DFT results

* Ba4As3 (No. 220): DFT-r2SCAN ΔHf -1.31 eV atom⁻¹